Simulation summary

Calculations on ZnWO3F2 [Cmcm] with r2SCAN yield an energy above the convex hull of 14 meV/atom, a crystal binding energy relative to isolated atoms of 5.24 eV/atom, a density of 6.30 g/cm^3 and a ΔEf with SOC of -2.409 eV/atom.